{"formula": "Ba2SnBr", "sg": "C2/m", "case": "119Sn Mössbauer spectrum", "xc": "r2SCAN+rVV10", "isomer shift at Sn nuclei (CaSnO₃ or SnO₂ standard) [mm/s]": 2.02, "nuclear quadrupole splitting of Sn [mm/s]": -1.77, "main component V_zz of the EFG tensor at Sn [×10²¹ V/m²]": 20.5, "η_Q(Sn)": 0.51}
{"formula": "KSnVSe₄", "sg": "Pm, No. 6", "case": "119Sn nuclear gamma resonance (NGR) spectrum", "xc": "r2SCAN+rVV10", "isomer shift at Sn nuclei (CaSnO₃ or SnO₂ standard) [mm/s]": 1.55, "nuclear quadrupole splitting of Sn [mm/s]": -0.18, "main component V_zz of the EFG tensor at Sn [×10²¹ V/m²]": 2.16, "η_Q(Sn)": 0.20}
{"formula": "Sr₂In₃Sn₂", "sg": "C2/m, No. 12", "case": "119Sn nuclear gamma resonance (NGR) spectrum", "xc": "r²SCAN", "isomer shift at Sn nuclei (CaSnO₃ or SnO₂ standard) [mm/s]": 2.16, "nuclear quadrupole splitting of Sn [mm/s]": -0.98, "main component V_zz of the EFG tensor at Sn [×10²¹ V/m²]": 11.2, "η_Q(Sn)": 0.58}
{"formula": "Mg2AlSn", "sg": "I4/mmm", "case": "119Sn Mössbauer spectrum", "xc": "r²SCAN", "isomer shift at Sn nuclei (CaSnO₃ or SnO₂ standard) [mm/s]": 2.15, "nuclear quadrupole splitting of Sn [mm/s]": 0.27, "main component V_zz of the EFG tensor at Sn [×10²¹ V/m²]": -3.20, "η_Q(Sn)": 0.00}
{"formula": "FrSnSb", "sg": "P6₃mc, No. 186", "case": "119Sn nuclear gamma resonance (NGR) spectrum", "xc": "r2SCAN+rVV10", "isomer shift at Sn nuclei (CaSnO₃ or SnO₂ standard) [mm/s]": 2.47, "nuclear quadrupole splitting of Sn [mm/s]": 1.04, "main component V_zz of the EFG tensor at Sn [×10²¹ V/m²]": -12.6, "η_Q(Sn)": 0.00}
{"formula": "CuScSnSe3", "sg": "P21/m", "case": "119Sn Mössbauer spectrum", "xc": "r²SCAN", "isomer shift at Sn nuclei (CaSnO₃ or SnO₂ standard) [mm/s]": 3.95, "nuclear quadrupole splitting of Sn [mm/s]": 0.29, "main component V_zz of the EFG tensor at Sn [×10²¹ V/m²]": -3.14, "η_Q(Sn)": 0.88}
{"formula": "Ca8Sn2Ge", "sg": "C2/m", "case": "119Sn Mössbauer spectrum", "xc": "r²SCAN", "isomer shift at Sn nuclei (CaSnO₃ or SnO₂ standard) [mm/s]": 1.84}
{"formula": "Cu2AuSn", "sg": "Ama2", "case": "119Sn Mössbauer spectrum", "xc": "r²SCAN", "isomer shift at Sn nuclei (CaSnO₃ or SnO₂ standard) [mm/s]": 1.79, "nuclear quadrupole splitting of Sn [mm/s]": -0.53, "main component V_zz of the EFG tensor at Sn [×10²¹ V/m²]": 6.33, "η_Q(Sn)": 0.14}
{"formula": "Li₄Sn₃Se₈", "sg": "R-3m, No. 166", "case": "119Sn nuclear gamma resonance (NGR) spectrum", "xc": "r²SCAN", "isomer shift at Sn nuclei (CaSnO₃ or SnO₂ standard) [mm/s]": 1.34, "nuclear quadrupole splitting of Sn [mm/s]": -0.42, "main component V_zz of the EFG tensor at Sn [×10²¹ V/m²]": 5.11, "η_Q(Sn)": 0.04}
{"formula": "TlNpSn₂I₈", "sg": "P2/m, No. 10", "case": "119Sn nuclear gamma resonance (NGR) spectrum", "xc": "r²SCAN", "isomer shift at Sn nuclei (CaSnO₃ or SnO₂ standard) [mm/s]": 4.02, "nuclear quadrupole splitting of Sn [mm/s]": 0.26, "main component V_zz of the EFG tensor at Sn [×10²¹ V/m²]": -3.02, "η_Q(Sn)": 0.44}
{"formula": "LaRh₆Sn₃Si", "sg": "P-6m2, No. 187", "case": "119Sn nuclear gamma resonance (NGR) spectrum", "xc": "r²SCAN", "isomer shift at Sn nuclei (CaSnO₃ or SnO₂ standard) [mm/s]": 1.66, "nuclear quadrupole splitting of Sn [mm/s]": -1.04, "main component V_zz of the EFG tensor at Sn [×10²¹ V/m²]": 12.0, "η_Q(Sn)": 0.56}
{"formula": "Tm2Sn2O7", "sg": "Fd-3m", "case": "119Sn Mössbauer spectrum", "xc": "r²SCAN", "isomer shift at Sn nuclei (CaSnO₃ or SnO₂ standard) [mm/s]": 0.12, "nuclear quadrupole splitting of Sn [mm/s]": -0.91, "main component V_zz of the EFG tensor at Sn [×10²¹ V/m²]": 11.0, "η_Q(Sn)": 0.00}
{"formula": "CsSnBrCl2", "sg": "I4/mcm", "case": "119Sn Mössbauer spectrum", "xc": "r2SCAN+rVV10", "isomer shift at Sn nuclei (CaSnO₃ or SnO₂ standard) [mm/s]": 4.17, "nuclear quadrupole splitting of Sn [mm/s]": 0.12, "main component V_zz of the EFG tensor at Sn [×10²¹ V/m²]": -1.47, "η_Q(Sn)": 0.00}
{"formula": "Li₂CeSnCl₈", "sg": "P-1, No. 2", "case": "119Sn nuclear gamma resonance (NGR) spectrum", "xc": "r2SCAN+rVV10", "isomer shift at Sn nuclei (CaSnO₃ or SnO₂ standard) [mm/s]": 4.15, "nuclear quadrupole splitting of Sn [mm/s]": 0.74, "main component V_zz of the EFG tensor at Sn [×10²¹ V/m²]": -8.07, "η_Q(Sn)": 0.81}
{"formula": "Mg3Rh4Sn4", "sg": "Immm", "case": "119Sn Mössbauer spectrum", "xc": "r²SCAN", "isomer shift at Sn nuclei (CaSnO₃ or SnO₂ standard) [mm/s]": 1.87, "nuclear quadrupole splitting of Sn [mm/s]": 1.63, "main component V_zz of the EFG tensor at Sn [×10²¹ V/m²]": -19.1, "η_Q(Sn)": 0.45}
{"formula": "LaNi₅Sn", "sg": "P6₃/mmc, No. 194", "case": "119Sn nuclear gamma resonance (NGR) spectrum", "xc": "r²SCAN", "isomer shift at Sn nuclei (CaSnO₃ or SnO₂ standard) [mm/s]": 1.65, "nuclear quadrupole splitting of Sn [mm/s]": 0.89, "main component V_zz of the EFG tensor at Sn [×10²¹ V/m²]": -10.8, "η_Q(Sn)": 0.00}
{"formula": "Mg₅SnBr₁₂", "sg": "C2/m, No. 12", "case": "119Sn nuclear gamma resonance (NGR) spectrum", "xc": "r2SCAN+rVV10", "isomer shift at Sn nuclei (CaSnO₃ or SnO₂ standard) [mm/s]": 4.29, "nuclear quadrupole splitting of Sn [mm/s]": -0.16, "main component V_zz of the EFG tensor at Sn [×10²¹ V/m²]": 1.93, "η_Q(Sn)": 0.01}
{"formula": "K₂AgSnBr₆", "sg": "I4/m, No. 87", "case": "119Sn nuclear gamma resonance (NGR) spectrum", "xc": "r2SCAN+rVV10", "isomer shift at Sn nuclei (CaSnO₃ or SnO₂ standard) [mm/s]": 2.94}
{"formula": "La₂Ni₂Sn", "sg": "C2/c, No. 15", "case": "119Sn nuclear gamma resonance (NGR) spectrum", "xc": "r²SCAN", "isomer shift at Sn nuclei (CaSnO₃ or SnO₂ standard) [mm/s]": 1.69, "nuclear quadrupole splitting of Sn [mm/s]": -0.45, "main component V_zz of the EFG tensor at Sn [×10²¹ V/m²]": 5.34, "η_Q(Sn)": 0.34}
{"formula": "chalcopyrite MgSnAs₂", "case": "119Sn nuclear gamma resonance (NGR) spectrum", "xc": "r2SCAN+rVV10", "isomer shift at Sn nuclei (CaSnO₃ or SnO₂ standard) [mm/s]": 1.74, "nuclear quadrupole splitting of Sn [mm/s]": -0.03, "main component V_zz of the EFG tensor at Sn [×10²¹ V/m²]": 0.38, "η_Q(Sn)": 0.00}
{"formula": "Na₂Y₂SnS₆", "sg": "C2/m, No. 12", "case": "119Sn nuclear gamma resonance (NGR) spectrum", "xc": "r²SCAN", "isomer shift at Sn nuclei (CaSnO₃ or SnO₂ standard) [mm/s]": 1.08, "nuclear quadrupole splitting of Sn [mm/s]": 0.53, "main component V_zz of the EFG tensor at Sn [×10²¹ V/m²]": -6.37, "η_Q(Sn)": 0.10}
{"formula": "Y₃SnN", "sg": "Pm-3m, No. 221", "case": "119Sn nuclear gamma resonance (NGR) spectrum", "xc": "r²SCAN", "isomer shift at Sn nuclei (CaSnO₃ or SnO₂ standard) [mm/s]": 1.60, "nuclear quadrupole splitting of Sn [mm/s]": 0.00}
{"formula": "Sn₂VBr₆", "sg": "P2₁/c, No. 14", "case": "119Sn nuclear gamma resonance (NGR) spectrum", "xc": "r2SCAN+rVV10", "isomer shift at Sn nuclei (CaSnO₃ or SnO₂ standard) [mm/s]": 3.88, "nuclear quadrupole splitting of Sn [mm/s]": 0.77, "main component V_zz of the EFG tensor at Sn [×10²¹ V/m²]": -8.75, "η_Q(Sn)": 0.63}
{"formula": "RuSn₄", "sg": "I4/mmm, No. 139", "case": "119Sn nuclear gamma resonance (NGR) spectrum", "xc": "r²SCAN", "isomer shift at Sn nuclei (CaSnO₃ or SnO₂ standard) [mm/s]": 2.03, "nuclear quadrupole splitting of Sn [mm/s]": -1.44, "main component V_zz of the EFG tensor at Sn [×10²¹ V/m²]": 16.8, "η_Q(Sn)": 0.47}
{"formula": "BaAu2Ga2Sn", "sg": "P-3m1", "case": "119Sn Mössbauer spectrum", "xc": "r²SCAN", "isomer shift at Sn nuclei (CaSnO₃ or SnO₂ standard) [mm/s]": 2.28, "nuclear quadrupole splitting of Sn [mm/s]": 0.22, "main component V_zz of the EFG tensor at Sn [×10²¹ V/m²]": -2.70, "η_Q(Sn)": 0.00}
{"formula": "CuSn₂S₄", "sg": "Fd-3m, No. 227", "case": "119Sn nuclear gamma resonance (NGR) spectrum", "xc": "r²SCAN", "isomer shift at Sn nuclei (CaSnO₃ or SnO₂ standard) [mm/s]": 2.09, "nuclear quadrupole splitting of Sn [mm/s]": 0.08, "main component V_zz of the EFG tensor at Sn [×10²¹ V/m²]": -0.95, "η_Q(Sn)": 0.00}
{"formula": "SnGe₂O₆", "sg": "C2/c, No. 15", "case": "119Sn nuclear gamma resonance (NGR) spectrum", "xc": "r²SCAN", "isomer shift at Sn nuclei (CaSnO₃ or SnO₂ standard) [mm/s]": 0.02, "nuclear quadrupole splitting of Sn [mm/s]": 0.55, "main component V_zz of the EFG tensor at Sn [×10²¹ V/m²]": -6.34, "η_Q(Sn)": 0.54}
{"formula": "Ba₂Sr₃Ga₅Sn", "sg": "P-6m2, No. 187", "case": "119Sn nuclear gamma resonance (NGR) spectrum", "xc": "r²SCAN", "isomer shift at Sn nuclei (CaSnO₃ or SnO₂ standard) [mm/s]": 1.85, "nuclear quadrupole splitting of Sn [mm/s]": -0.34, "main component V_zz of the EFG tensor at Sn [×10²¹ V/m²]": 4.09, "η_Q(Sn)": 0.00}
{"formula": "Sc₆CuSn₂", "sg": "P-62m, No. 189", "case": "119Sn nuclear gamma resonance (NGR) spectrum", "xc": "r²SCAN", "isomer shift at Sn nuclei (CaSnO₃ or SnO₂ standard) [mm/s]": 1.79, "nuclear quadrupole splitting of Sn [mm/s]": -0.96, "main component V_zz of the EFG tensor at Sn [×10²¹ V/m²]": 11.6, "η_Q(Sn)": 0.00}
{"formula": "SrMg2InSn", "sg": "I4mm", "case": "119Sn Mössbauer spectrum", "xc": "r²SCAN", "isomer shift at Sn nuclei (CaSnO₃ or SnO₂ standard) [mm/s]": 1.86, "nuclear quadrupole splitting of Sn [mm/s]": -0.60, "main component V_zz of the EFG tensor at Sn [×10²¹ V/m²]": 7.25, "η_Q(Sn)": 0.00}
{"formula": "NaNpSnBr₆", "sg": "P-31c, No. 163", "case": "119Sn nuclear gamma resonance (NGR) spectrum", "xc": "r²SCAN", "isomer shift at Sn nuclei (CaSnO₃ or SnO₂ standard) [mm/s]": 4.24, "nuclear quadrupole splitting of Sn [mm/s]": -0.04, "main component V_zz of the EFG tensor at Sn [×10²¹ V/m²]": 0.54, "η_Q(Sn)": 0.00}
{"formula": "YCuSnS₃", "sg": "Pnma, No. 62", "case": "119Sn nuclear gamma resonance (NGR) spectrum", "xc": "r²SCAN", "isomer shift at Sn nuclei (CaSnO₃ or SnO₂ standard) [mm/s]": 3.79, "nuclear quadrupole splitting of Sn [mm/s]": 0.55, "main component V_zz of the EFG tensor at Sn [×10²¹ V/m²]": -6.00, "η_Q(Sn)": 0.83}